{"compound": "PdAuBi2", "space_group": "P-3m1, #164", "system": "pressure: 2 GPa", "method": "WC", "second-order elastic constant C13 [GPa]": 77.88, "second-order elastic constant C33 [GPa]": 158.7, "second-order elastic constant C44 [GPa]": 35.57, "Poisson's ratio (Hill)": 0.393, "polycrystalline longitudinal elastic wave velocity v_l [km/s]": 3.267, "v_t (polycrystal) [km/s]": 1.371}